First-principles data

According to r2SCAN+D4, As8Se3 (R-3m, no. 166) has a volume of 23 Å³/atom.

According to r2SCAN+U, NaV3O7 (C2) has a density of 3.44 g/cm³ and an energy above competing phases of 9 meV/atom.

According to r²SCAN, a (331)-oriented Ti2ReIn surface (Fm-3m, no. 225) has a surface energy of 1.9 J/m2.

According to HSE06, BaY2CoO5 (Pnma, no. 62) has an energy of formation of -3.0 eV/atom.

According to r²SCAN, indium dissolved at low concentration in ScZr5N4 (C2/m, no. 12) has a heat of solution of In of 1.89 eV, a heat of solution of In at saturation of 2.81 eV and a change of volume by one atom of In of -0.6 Å³.

At the r²SCAN level, the (10-12) surface of CePdAs (P63/mmc) shows a work function of 3.4 eV.

According to r²SCAN, interstitial Cl in GaTi4N3 (P63/mmc) has a binding energy of one added Cl atom of -2.68 eV, a volume that one added Cl atom takes up of 16.4 Å³ and a change of the cell's net moment with one Cl atom added of 0.00 μB.

According to r2SCAN+rVV10, a (511)-oriented pyrite-type zinc diselenide surface (remark: may be polar) has a surface energy of 0.5 J/m2.